DFT results

With ωB97M-V//ωB97X-D3(BJ), we obtain for the dissociation of gas-phase GeBrI⁺ into GeI⁺ and Br (remark: not checked against measurements) a dissociation energy at 0 K of 1.20 eV. Calculations on the elementary step CHCCH* + * → CHC* + CH* on W(110) with harmonic transition-state theory on RPBE//rev-vdW-DF2 yield a log10(kf/s⁻¹) at 200 °C of 9.5, a log10(kf/s⁻¹) at 300 °C of 10.2, a log10(kf/s⁻¹) at 400 °C of 10.6 and a log10 of the site-normalized backward rate constant in s⁻¹ at unit coverages, 300 °C of -1.0. With rev-vdW-DF2, we obtain for rhodium (111) substrate carrying an adsorbed layer of atomic bromine (1.01 nm² of surface per periodic cell) an E_form per adsorbate (mean, 8.9 nm⁻², Br2(g) reference) of -1.60 eV, an E_form per adsorbate (mean, 10.9 nm⁻², Br2(g) reference) of -1.22 eV and an E_form per adsorbate (mean, 11.9 nm⁻², Br2(g) reference) of -1.09 eV. Calculations on PtLuSi (Pnma) (geometry optimized at the r²SCAN level, axis convention b < a < c) with HSE06 + Boltzmann transport with a constant relaxation time (remark: the same calculation in r2SCAN missed its lab check on Hall coefficients for a constant mean free path; so anisotropic that a polycrystal's value can lie far from the mean) yield an ordinary RH at 295 K (H ∥ a, low-field limit, negative if electron-like) of 5.98 ×10⁻¹⁰ m³/C, a normal Hall coefficient at 295 K (low field along b, negative for n-type conduction) of 1.01 ×10⁻¹⁰ m³/C, an ordinary weak-field Hall coefficient at 295 K with the field along the c axis (negative for electron-like carriers) of 2.93 ×10⁻¹⁰ m³/C and an ordinary RH at 295 K (low-field limit, directional average, negative if electron-like) of 3.31 ×10⁻¹⁰ m³/C.